Computed values

uncovered (110) surface of SnO2 with the rutile structure, ordered monolayer of the amine C4H11N (R-NH2 → RNH2*, R = butyl) by rev-vdW-DF2 (remark: this kind of calculation missed its lab check; sensitive to the slab's thickness; at one density or more, not every molecule is bonded to the surface) -> grafting density giving the lowest per-molecule energy (of 2.33, 3.11 and 4.66) 2.33 molecules/nm²
clean TiN(100) surface, ordered monolayer of the carboxylic acid C7HF5O2 (R-COOH → RCOO* + ½ H2, R = pentafluorophenyl) by rev-vdW-DF2 (remark: this kind of calculation missed its lab check) -> grafting density giving the lowest per-molecule energy (of 2.8, 3.2 and 3.74) 3.74 molecules/nm²
bare anatase TiO2(101), ordered monolayer of the carboxylic acid C12H22O2 (R-COOH → RCOO* + H*, R = undec-10-enyl, H* on a surface anion) by r2SCAN+rVV10 on rev-vdW-DF2 geometries (remark: this kind of calculation missed its lab check) -> grafting density giving the lowest per-molecule energy (of 2.58, 3.45 and 5.17) 3.45 molecules/nm²
H-terminated Si(110) (one H per surface Si atom), ordered monolayer of the alkyne C20H38 (Si-H* + R-C≡CH → Si-CH=CHR*, R = octadecyl) by rev-vdW-DF2 (remark: this kind of calculation missed its lab check) -> surface coverage giving the lowest energy per molecule, out of 3.19 and 4.79 3.19 molecules/nm²
bare Rh(111), ordered monolayer of the carboxylic acid C9H18O2 (R-COOH → RCOO* + ½ H2, R = octyl) by BEEF-vdW on rev-vdW-DF2 geometries (remark: this kind of calculation missed its lab check) -> grafting density giving the lowest per-molecule energy (of 4.02, 4.6 and 5.36) 5.36 molecules/nm²
pristine (001) surface of β-Mo2N, ordered monolayer of the thiol C12H26S (R-SH → RS* + ½ H2, R = dodecyl) by BEEF-vdW on rev-vdW-DF2 geometries (remark: this kind of calculation missed its lab check; r2SCAN+rVV10's magnetism here may be an artefact) -> surface coverage giving the lowest energy per molecule, out of 3.69 and 5.54 3.69 molecules/nm²
clean NiAl(110) surface, ordered monolayer of the phosphonic acid C10H6F17O3P (R-PO(OH)2 → RPO3* + H2, R = 1H,1H,2H,2H-perfluorodecyl) by rev-vdW-DF2 (remark: this kind of calculation missed its lab check) -> grafting density giving the lowest per-molecule energy (of 2.47, 2.89 and 3.46) 2.89 molecules/nm²
Al(111) (clean surface), ordered monolayer of the alcohol C12H26O (R-OH → RO* + ½ H2, R = dodecyl) by rev-vdW-DF2 (remark: this kind of calculation missed its lab check) -> grafting density giving the lowest per-molecule energy (of 3.63, 4.15 and 4.84) 4.15 molecules/nm²
Ir(111) (clean surface), ordered monolayer of the phosphonic acid C6H7O3P (R-PO(OH)2 → RPO3H* + ½ H2, R = phenyl) by optB88-vdW on rev-vdW-DF2 geometries (remark: this kind of calculation missed its lab check) -> grafting density giving the lowest per-molecule energy (of 3.93, 4.49 and 5.24) 3.93 molecules/nm²
hydroxylated α-Al2O3(0001) (15.3 bridging OH/nm²), ordered monolayer of the aminosilane C15H35NOSi (O-H* + R-SiMe2(NMe2) → O-SiMe2R* + HNMe2, R = 11-hydroxyundecyl) by r2SCAN+rVV10 on rev-vdW-DF2 geometries (remark: this kind of calculation missed its lab check) -> grafting density giving the lowest per-molecule energy (of 2.04, 2.56 and 3.41) 2.04 molecules/nm²
bare (001) surface of the monoclinic polymorph of HfO2, ordered monolayer of the carboxylic acid C12H24O3 (R-COOH → RCOO* + H*, R = 11-hydroxyundecyl, H* on a surface anion) by BEEF-vdW on rev-vdW-DF2 geometries (remark: this kind of calculation missed its lab check; at one density or more, includes a rearrangement of the surface) -> surface coverage giving the lowest energy per molecule, out of 2.53 and 3.79 2.53 molecules/nm²
bare Co(0001), ordered monolayer of the phosphonic acid C12H24F3O3P (R-PO(OH)2 → RPO3H* + ½ H2, R = 12,12,12-trifluorododecyl) by rev-vdW-DF2 (remark: this kind of calculation missed its lab check) -> grafting density giving the lowest per-molecule energy (of 3.17, 3.81 and 4.76) 4.76 molecules/nm²
bare monoclinic ZrO2(-111), ordered monolayer of the amine C10H6F17N (R-NH2 → RNH2*, R = 1H,1H,2H,2H-perfluorodecyl) by BEEF-vdW on rev-vdW-DF2 geometries (remark: this kind of calculation missed its lab check) -> surface coverage giving the lowest energy per molecule, out of 2.25 and 3.38 2.25 molecules/nm²
β-Si3N4(0001) surface bearing 6.0 OH and 6.0 NH per square nanometer, ordered monolayer of the silanetriol C7H10O3Si (O-H* + R-Si(OH)3 → O-Si(OH)2R* + H2O, R = benzyl) by optB88-vdW on rev-vdW-DF2 geometries (remark: this kind of calculation missed its lab check; the silanes aren't cross-linked) -> surface coverage giving the lowest energy per molecule, out of 2 and 4 2.00 molecules/nm²
OH-terminated 4H-SiC(0001), one OH per outermost Si atom, ordered monolayer of the aminosilane C11H19NSi (O-H* + R-SiMe2(NMe2) → O-SiMe2R* + HNMe2, R = benzyl) by r2SCAN+rVV10 on rev-vdW-DF2 geometries (remark: this kind of calculation missed its lab check; on the hexagonally stacked one of this polytype's two terraces) -> grafting density giving the lowest per-molecule energy (of 2.04, 2.44 and 3.05) 2.04 molecules/nm²
Ag(111) (clean surface), ordered monolayer of the carboxylic acid C13H10O2 (R-COOH → RCOO* + ½ H2, R = biphenyl-4-yl) by rev-vdW-DF2 (remark: this kind of calculation missed its lab check) -> grafting density giving the lowest per-molecule energy (of 3.47, 3.97 and 4.63) 4.63 molecules/nm²
bare W(110), ordered monolayer of the alcohol C10H5F17O (R-OH → RO* + ½ H2, R = 1H,1H,2H,2H-perfluorodecyl) by BEEF-vdW on rev-vdW-DF2 geometries (remark: this kind of calculation missed its lab check) -> grafting density giving the lowest per-molecule energy (of 2.36, 2.83 and 3.54) 2.83 molecules/nm²
Ru(0001) (clean surface), ordered monolayer of the phosphonic acid C6H2F5O3P (R-PO(OH)2 → RPO3H* + ½ H2, R = pentafluorophenyl) by r2SCAN+rVV10 on rev-vdW-DF2 geometries (remark: this kind of calculation missed its lab check) -> grafting density giving the lowest per-molecule energy (of 2.65, 3.17 and 3.97) 3.97 molecules/nm²
clean GaN(10-10) surface, ordered monolayer of the amine C12H27N (R-NH2 → RNH2*, R = dodecyl) by r2SCAN+rVV10 on rev-vdW-DF2 geometries (remark: this kind of calculation missed its lab check; at one density or more, protons moved, so the layer isn't quite the equation's product) -> grafting density giving the lowest per-molecule energy (of 2.43, 3.04 and 4.06) 3.04 molecules/nm²
bare AlN(10-10), ordered monolayer of the amine C6H7N (R-NH2 → RNH2*, R = phenyl) by optB88-vdW on rev-vdW-DF2 geometries (remark: this kind of calculation missed its lab check; at one density or more, protons moved, so the layer isn't quite the equation's product) -> grafting density giving the lowest per-molecule energy (of 2.59, 3.24 and 4.32) 3.24 molecules/nm²
Au(111) (clean surface), ordered monolayer of the phosphonic acid C6H6F9O3P (R-PO(OH)2 → RPO3H* + ½ H2, R = 1H,1H,2H,2H-perfluorohexyl) by rev-vdW-DF2 (remark: this kind of calculation missed its lab check; without the herringbone reconstruction) -> grafting density giving the lowest per-molecule energy (of 2.29, 2.75 and 3.43) 2.29 molecules/nm²
bare tetragonal SrTiO3(001), TiO2-ended, ordered monolayer of the phosphonic acid C8H19O3P (R-PO(OH)2 → RPO3H* + H*, R = octyl, H* on a surface anion) by optB88-vdW on rev-vdW-DF2 geometries (remark: this kind of calculation missed its lab check; at one density or more, a proton has passed between the heads, so the equation gives their average form) -> grafting density giving the lowest per-molecule energy (of 2.2, 3.3 and 4.95) 3.30 molecules/nm²
bare Ta(110), ordered monolayer of the thiol C12H23F3S (R-SH → RS* + ½ H2, R = 12,12,12-trifluorododecyl) by rev-vdW-DF2 (remark: this kind of calculation missed its lab check) -> grafting density giving the lowest per-molecule energy (of 3.26, 3.72 and 4.35) 3.26 molecules/nm²
bare RuAl(110), ordered monolayer of the alcohol C10H5F17O (R-OH → RO* + ½ H2, R = 1H,1H,2H,2H-perfluorodecyl) by optB88-vdW on rev-vdW-DF2 geometries (remark: this kind of calculation missed its lab check; r2SCAN+rVV10's magnetism here may be an artefact) -> grafting density giving the lowest per-molecule energy (of 2.28, 2.66 and 3.19) 3.19 molecules/nm²